DFT results

TiAl3-type TaNi$_{3}$ / PBE / density of states within about 0.2 eV of the Fermi level: 0.373 states/eV per atom / mean Fermi velocity: 4.390 10⁵ m/s